[HSE06+D3] AlSbSe (P21/m, monoclinic), on the lattice of AlBiSe: theoretical band gap = 1.9 eV
[HSE12s] BaNiO3 (Pm-3m, cubic): theoretical band gap = 0.0 eV